* Li2Ba2TeO6 (R-3m): HSE06 volume 14 Å³/atom
* cubic Am1 Ca1 H6 Li2 (No. 225): r2SCAN net magnetic moment 0.7 μB/atom
* hexagonal Hf1 Hg1 Zn1 (No. 194): r2SCAN formation energy -0.1 eV/atom
* orthorhombic Co1 F8 Mn1 (No. 44), element: Li: r²SCAN+U mean voltage of filling it with Li 6.87 V, capacity on filling it with Li 98 mAh/g
* cubic Cr1 Cu1 F6 K2 (No. 225): r²SCAN+U formation energy -2.7 eV/atom
* tetragonal Ir3 P1 Pd1 (No. 129), (001) surface plane: r2SCAN surface energy 1.4 J/m2
* tetragonal Al8 Fe4 Na1 (No. 139): r2SCAN volume 15 Å³/atom
* orthorhombic Au1 Rb2 Sb1 (No. 63): r2SCAN density 5.36 g/cm³, cohesive energy 2.47 eV/atom
* monoclinic Li2 Ni3 O8 Rh1 (No. 12): r²SCAN+U formation energy -1.3 eV/atom
* Li3Cr5NbF18 (P321): r²SCAN+U volume 12 Å³/atom
* Rb2CaTiF6 (Fm-3m): r2SCAN largest atomic moment 1.39 μB, magnetisation 0.14 T, lead of parallel spins over the best other order 0.0 meV per magnetic atom
* triclinic CH4O2Se (No. 2): revPBE+D3 formation energy -0.4 eV/atom
* tetragonal Br1 Cl2 Rb1 (No. 140): r2SCAN volume 33 Å³/atom
* perovskite CeScO3: r²SCAN+U net magnetic moment 0.0 μB/atom
* monoclinic K1 Na1 O6 V2 (No. 5): r²SCAN+U formation energy -2.4 eV/atom
* monoclinic As3 S5 Sb1 Te1 (No. 4): r²SCAN+D4 calculated least direct gap 1.10 eV
* tetragonal Ba6 Cd2 Ni1 (No. 87): r2SCAN largest atomic moment 0.18 μB, magnetisation 0.02 T, size of the spin polarisation at Fermi level 6 %, lead of parallel spins over the best other order 5.7 meV per magnetic atom
* HfTaFe4 (P63mc): r2SCAN largest atomic moment 2.56 μB, magnetisation 1.08 T, size of the spin polarisation at Fermi level 10 %, lead of parallel spins over the best other order 92 meV per magnetic atom
* tetragonal Be4 Mg1 O5 (No. 82): r2SCAN net magnetic moment 0.0 μB/atom
* monoclinic Cr3 O8 Pd1 (No. 12): r2SCAN formation energy -1.7 eV/atom
* trigonal Cs1 Fe1 O5 W1 (No. 144): r²SCAN+rVV10 volume 19 Å³/atom
* trigonal Br1 Ga3 I2 Te3 (No. 157): HSE06 calculated least direct gap 2.08 eV
* orthorhombic Ni4 Si1 Y1 (No. 65): the RPA on formation and cohesion (on PBEsol's orbitals) formation energy by the RPA -0.55 eV per atom
* triclinic Fe1 Ge1 O3 (No. 1): r²SCAN+U net magnetic moment 0.0 μB/atom
* Ag3In(PO4)2 (C2/m): r2SCAN net magnetic moment 0.0 μB/atom
* orthorhombic Ca1 Cl3 K1 (No. 63): DD-r²SCANH excess of the least direct gap over the band gap by DD-r2SCANH 0.00 eV
* tetragonal Fe5 Li1 N2 Ni2 (No. 139): a learned potential, on a structure that the potential relaxed and DFT didn't volume by a learned potential, on a structure that it relaxed and DFT didn't 10.58 Å³ per atom, formation energy by a learned potential, on a structure that it relaxed and DFT didn't -0.087 eV per atom, energy above rivals by a learned potential, on a structure that it relaxed and DFT didn't 50 meV per atom
* tetragonal Au1 Cs2 Sn1 (No. 115): r2SCAN calculated band gap 1.3 eV
* orthorhombic Ag2 Hf1 Rb2 S4 (No. 21): r²SCAN+rVV10 formation energy -1.2 eV/atom
* hexagonal Al1 Ba1 Si1 (No. 187): r2SCAN shear modulus 41 GPa, Young's modulus 97 GPa
* Rb2MgMnF6 (P4/mmm): r²SCAN+U largest atomic moment 4.22 μB, magnetisation 0.00 T, lead of parallel spins over the best other order -11 meV per magnetic atom
* magnesite (MgCO3) (No. 167): HSE06 calculated least direct gap 7.77 eV, density 3.00 g/cm³, energy above competing phases -124 meV/atom; vs expt.: density 2958 kg/m³, or 2.958 g/cm³ (293 K)